At the DFT (r2SCAN) level, In2B2PSb3 (P3m1) shows a cell volume per atom of 23.8 A^3/atom.
At the PET-OMat-S (machine-learned potential) level, MnRu4Ga3 (R-3m) (remark: not the ground state) shows a B0 of 196 GPa.
According to rigid-ion Morse (force field), Mg3ZnO4 (Cmmm) (+1% biaxial strain in the (001) plane) has a cell volume per atom of 9.5 A^3/atom.
According to DFT (r2SCAN), InAlB2N4 (Pm) has a ⟨d⟩ from the In site to its 4 NNs of 2.077 Å.
According to SevenNet-0 (machine-learned potential), Ba2ScTaO6 (P4/mmm) has a minimum optical phonon frequency ω_min at the Γ point (imaginary modes negative) of 28.32 cm-1.
At the DFT (r2SCAN) level, Li2PtIn (F-43m) shows a cell volume per atom of 15.8 A^3/atom.
According to HSEsol, Mn4TlAl (Cmmm) has a density of states within about 0.2 eV of the Fermi energy of 0.470 states/eV per atom.
According to DFT (PBEsol), MgLaPd2 (R-3m) has a formation enthalpy of -0.71 eV per atom.
At the SG4 level, K2BaSnI6 (R3) (remark: doubtful: it includes the strain energy of another functional's geometry) shows a formation enthalpy of -1.34 eV per atom.
According to hybrid DFT (HSE06), Na2SnGeI6 (R3) (remark: doubtful: this method may have relaxed the cell to another structure than the given one) has a computed VBM–CBM gap of 2.66 eV.
According to hybrid DFT (HSE06), VGa (Cmcm) (+0.75% biaxial strain in the (001) plane) has a computed VBM–CBM gap of 0.00 eV. Experiment gives unstrained VGa (phase not stated) a band gap of 0 eV (a metal, no gap).
According to DFT (PBEsol), Ti2MoPd (P4/mmm) has a θD from elastic constants of 356.6 K.